Crystal & System & Method & Remark & Result \\
\hline
BPSG oxide with atomic ratios B/Si = 3/14 and P/Si = 2/14 (simulation cell Si$_{28}$B$_6$P$_4$O$_{75}$) & reaction Si-O + H2O → Si-OH + H-O of one molecule with one Si-O bond, at one 1.61 Å bond picked as typical, with the attacked Si bonded to 4 O, and the leaving O to 2 Si at an angle of 144° to the bond & transition-state theory on r²SCAN+rVV10 & not checked against measurements; the glass is a bond-switching model; other bonds change too; includes the molecule's move from another atom, where it may react more easily; no tunnelling or back reaction & log10 prefactor (s⁻¹, incl. ZPE term, 25 °C) 14.5; intrinsic rate constant at 400 °C with the molecule in place at the bond (log10 of the value in s⁻¹) -1.6; log10 prefactor (s⁻¹, incl. ZPE term, 400 °C) 14.0; intrinsic rate constant at 900 °C with the molecule in place at the bond (log10 of the value in s⁻¹) 4.9; log10 prefactor (s⁻¹, incl. ZPE term, 900 °C) 13.9 \\
amorphous TiO2 & reaction Ti-O + H2O → Ti-OH + H-O of one molecule with one Ti-O bond, at one 1.92 Å bond picked as typical, with the attacked Ti bonded to 6 O, and the leaving O to 3 Ti at angles of 97° and 155° to the bond & transition-state theory on r²SCAN+rVV10 & not checked against measurements; a learned potential made the glass; other bonds change too; rough, as the saddle's unstable mode wasn't resolved; the attacked bond doesn't fully break; a higher saddle may lie on the way; no tunnelling or back reaction & log10 prefactor (s⁻¹, incl. ZPE term, 25 °C) 13.5; log10 prefactor (s⁻¹, incl. ZPE term, 400 °C) 13.3; log10 prefactor (s⁻¹, incl. ZPE term, 900 °C) 13.3 \\
amorphous SiOCN with 11% H (modelled as Si40O40N18C10H14) & reaction Si-O + H2 → Si-H + H-O of one molecule with one Si-O bond, at one 1.66 Å bond picked for a low product, with the attacked Si bonded to 2 O, 1 N and 1 C, and the leaving O to 2 Si at an angle of 172° to the bond & transition-state theory on r²SCAN+rVV10 & not checked against measurements; the glass is a bond-switching model; no tunnelling or back reaction & log10 prefactor (s⁻¹, incl. ZPE term, 900 °C) 11.8 \\
GeS$_2$ glass & reaction Ge-S + HF → Ge-F + H-S of one molecule with one Ge-S bond, at one 2.26 Å bond picked as typical, with the attacked Ge bonded to 4 S, and the leaving S to 2 Ge at an angle of 82° to the bond & transition-state theory on r²SCAN+rVV10 & not checked against measurements; a learned potential made the glass; no tunnelling or back reaction & log10 prefactor (s⁻¹, incl. ZPE term, 900 °C) 13.0 \\
SiO$_2$ glass & reaction Si-O + H2S → Si-SH + H-O of one molecule with one Si-O bond, at one 1.64 Å bond picked for a low product, with the attacked Si bonded to 4 O, and the leaving O to 2 Si at an angle of 128° to the bond & transition-state theory on r²SCAN+rVV10 & not checked against measurements; a learned potential made the glass; no tunnelling or back reaction & log10 prefactor (s⁻¹, incl. ZPE term, 25 °C) 13.3; intrinsic rate constant at 400 °C with the molecule in place at the bond (log10 of the value in s⁻¹) 1.6; base-10 logarithm of the per-bond reaction rate in s⁻¹ under equilibrium with the gas phase (p = 1 bar, T = 400 °C) -3.0; log10 prefactor (s⁻¹, incl. ZPE term, 400 °C) 12.6; intrinsic rate constant at 900 °C with the molecule in place at the bond (log10 of the value in s⁻¹) 6.1; base-10 logarithm of the per-bond reaction rate in s⁻¹ under equilibrium with the gas phase (p = 1 bar, T = 900 °C) 0.7 \\
amorphous carbon-doped silicon oxide (SiCOH) with a methyl/Si molar ratio of two thirds (represented by Si$_{27}$C$_{18}$O$_{45}$H$_{54}$) & reaction Si-O + HCl → Si-Cl + H-O of one molecule with one Si-O bond, at one 1.62 Å bond picked as typical, with the attacked Si bonded to 4 O, and the leaving O to 2 Si at an angle of 139° to the bond & transition-state theory on r²SCAN+rVV10 & not checked against measurements; the glass is a bond-switching model; rough, as the saddle's unstable mode wasn't resolved; no tunnelling or back reaction & log10 prefactor (s⁻¹, incl. ZPE term, 25 °C) 11.2; intrinsic rate constant at 400 °C with the molecule in place at the bond (log10 of the value in s⁻¹) -0.8; base-10 logarithm of the per-bond reaction rate in s⁻¹ under equilibrium with the gas phase (p = 1 bar, T = 400 °C) -4.9; log10 prefactor (s⁻¹, incl. ZPE term, 400 °C) 11.5; intrinsic rate constant at 900 °C with the molecule in place at the bond (log10 of the value in s⁻¹) 4.5; base-10 logarithm of the per-bond reaction rate in s⁻¹ under equilibrium with the gas phase (p = 1 bar, T = 900 °C) -0.5 \\
boron-doped amorphous silica (4 B per 15 Si, Si$_{30}$B$_8$O$_{72}$ supercell) & reaction B-O + H2O → B-OH + H-O of one molecule with one B-O bond, at one 1.36 Å bond picked as typical, with the attacked B bonded to 3 O, and the leaving O to 1 B and 1 Si at an angle of 125° to the bond & transition-state theory on r²SCAN+rVV10 & not checked against measurements; the glass is a bond-switching model; no tunnelling or back reaction & log10 prefactor (s⁻¹, incl. ZPE term, 900 °C) 13.2 \\
a-SiC:H with 42 at.% H (modeled as Si$_{40}$C$_{44}$H$_{60}$) & reaction Si-Si + HCl → Si-Cl + H-Si of one molecule with one Si-Si bond, at one 2.39 Å bond picked as typical, with the attacked Si bonded to 2 C and 2 Si, and the leaving Si to 1 H, 2 C and 1 Si at angles of 98°, 116° and 116° to the bond & transition-state theory on r²SCAN+rVV10 & not checked against measurements; the glass is a bond-switching model; no tunnelling or back reaction & log10 prefactor (s⁻¹, incl. ZPE term, 900 °C) 12.9 \\
glassy SiO_x at x = 1.75 (Si$_{40}$O$_{70}$ structural model) & reaction Si-Si + HF → Si-F + H-Si of one molecule with one Si-Si bond, at one 2.29 Å bond picked for a low transition state, with the attacked Si bonded to 3 O and 1 Si, and the leaving Si to 3 O and 1 Si at angles of 100°, 109° and 120° to the bond & transition-state theory on r²SCAN+rVV10 & not checked against measurements; the glass is a bond-switching model; other bonds change too; no tunnelling or back reaction & log10 prefactor (s⁻¹, incl. ZPE term, 25 °C) 14.6; intrinsic rate constant at 400 °C with the molecule in place at the bond (log10 of the value in s⁻¹) 6.1; base-10 logarithm of the per-bond reaction rate in s⁻¹ under equilibrium with the gas phase (p = 1 bar, T = 400 °C) -2.4; log10 prefactor (s⁻¹, incl. ZPE term, 400 °C) 13.7; intrinsic rate constant at 900 °C with the molecule in place at the bond (log10 of the value in s⁻¹) 9.0; base-10 logarithm of the per-bond reaction rate in s⁻¹ under equilibrium with the gas phase (p = 1 bar, T = 900 °C) 1.1 \\
amorphous Hf2Si2O5N2 & reaction Hf-N + H2O → Hf-OH + H-N of one molecule with one Hf-N bond, at one 2.08 Å bond picked for a low transition state and for a low product, with the attacked Hf bonded to 3 N and 2 O, and the leaving N to 1 Si and 2 Hf at angles of 97° and 117° to the bond & transition-state theory on r²SCAN+rVV10 & not checked against measurements; a learned potential made the glass; other bonds change too; includes the molecule's move from another atom, where it may react more easily; the attacked bond doesn't fully break; no tunnelling or back reaction & log10 prefactor (s⁻¹, incl. ZPE term, 25 °C) 14.7; log10 prefactor (s⁻¹, incl. ZPE term, 400 °C) 13.8; log10 prefactor (s⁻¹, incl. ZPE term, 900 °C) 13.6 \\
C$_{96}$H$_{54}$ model of a-C:H at 36 at% H & reaction C=C + H2O → C(OH)-CH of one molecule with one C=C bond, at one 1.33 Å bond picked as typical, with the attacked C bonded to 3 C, and the double bond's other C to 3 C at angles of 108° and 125° to the bond & transition-state theory on r²SCAN+rVV10 & not checked against measurements; the glass is a bond-switching model; the highest of 2 saddles; no tunnelling or back reaction & log10 prefactor (s⁻¹, incl. ZPE term, 900 °C) 12.1 \\
organosilicate glass (SiCOH) with one methyl group to three Si (modelled as Si30C10O55H30) & reaction Si-CH3 + H2 → Si-H + CH4 of one molecule with one Si-CH3 bond, at one 1.83 Å bond picked for a low transition state, with the attacked Si bonded to 3 O and 1 C, and the leaving C to 3 H and 1 Si at angles of 107°, 112° and 113° to the bond & transition-state theory on r²SCAN+rVV10 & not checked against measurements; the glass is a bond-switching model; other bonds change too; no tunnelling or back reaction & log10 prefactor (s⁻¹, incl. ZPE term, 25 °C) 8.1; intrinsic rate constant at 400 °C with the molecule in place at the bond (log10 of the value in s⁻¹) -13.6; base-10 logarithm of the per-bond reaction rate in s⁻¹ under equilibrium with the gas phase (p = 1 bar, T = 400 °C) -15.1; log10 prefactor (s⁻¹, incl. ZPE term, 400 °C) 8.2; intrinsic rate constant at 900 °C with the molecule in place at the bond (log10 of the value in s⁻¹) -4.4; base-10 logarithm of the per-bond reaction rate in s⁻¹ under equilibrium with the gas phase (p = 1 bar, T = 900 °C) -5.8 \\
Si$_{32}$P$_4$O$_{74}$ supercell representing PSG with Si/P = 8 & reaction P=O + H2O → P(OH)-OH of one molecule with one P=O bond, at one 1.46 Å bond picked as typical, with the attacked P bonded to 4 O, and the double bond's O to 1 P & transition-state theory on r²SCAN+rVV10 & not checked against measurements; the glass is a bond-switching model; no tunnelling or back reaction & log10 prefactor (s⁻¹, incl. ZPE term, 25 °C) 13.7; intrinsic rate constant at 400 °C with the molecule in place at the bond (log10 of the value in s⁻¹) 0.5; base-10 logarithm of the per-bond reaction rate in s⁻¹ under equilibrium with the gas phase (p = 1 bar, T = 400 °C) -2.6; log10 prefactor (s⁻¹, incl. ZPE term, 400 °C) 12.7; intrinsic rate constant at 900 °C with the molecule in place at the bond (log10 of the value in s⁻¹) 5.4; base-10 logarithm of the per-bond reaction rate in s⁻¹ under equilibrium with the gas phase (p = 1 bar, T = 900 °C) 0.8 \\
organosilicate glass (SiCOH) with 25% of its bridges as Si-CH$_2$-Si (Si$_{32}$C$_{16}$O$_{48}$H$_{32}$ model) & reaction Si-O + H2 → Si-H + H-O of one molecule with one Si-O bond, at one 1.62 Å bond picked for a low product, with the attacked Si bonded to 4 O, and the leaving O to 2 Si at an angle of 162° to the bond & transition-state theory on r²SCAN+rVV10 & not checked against measurements; the glass is a bond-switching model; no tunnelling or back reaction & log10 prefactor (s⁻¹, incl. ZPE term, 900 °C) 10.1 \\
Si$_{36}$N$_{22}$C$_{28}$H$_{54}$ model of a-SiCN:H at 39 at% H & reaction Si-N + HBr → Si-Br + H-N of one molecule with one Si-N bond, at one 1.79 Å bond picked for a low product, with the attacked Si bonded to 4 N, and the leaving N to 3 Si at angles of 112° and 127° to the bond & transition-state theory on r²SCAN+rVV10 & not checked against measurements; the glass is a bond-switching model; no tunnelling or back reaction & log10 prefactor (s⁻¹, incl. ZPE term, 900 °C) 11.7 \\
GeO$_2$ glass & reaction Ge-O + H2 → Ge-H + H-O of one molecule with one Ge-O bond, at one 1.76 Å bond picked as typical, with the attacked Ge bonded to 4 O, and the leaving O to 2 Ge at an angle of 126° to the bond & transition-state theory on r²SCAN+rVV10 & not checked against measurements; a learned potential made the glass; reducing the cations instead may be far more favourable; no tunnelling or back reaction & log10 prefactor (s⁻¹, incl. ZPE term, 25 °C) 10.7; intrinsic rate constant at 400 °C with the molecule in place at the bond (log10 of the value in s⁻¹) -5.1; base-10 logarithm of the per-bond reaction rate in s⁻¹ under equilibrium with the gas phase (p = 1 bar, T = 400 °C) -8.9; log10 prefactor (s⁻¹, incl. ZPE term, 400 °C) 10.5; intrinsic rate constant at 900 °C with the molecule in place at the bond (log10 of the value in s⁻¹) 1.3; base-10 logarithm of the per-bond reaction rate in s⁻¹ under equilibrium with the gas phase (p = 1 bar, T = 900 °C) -2.3 \\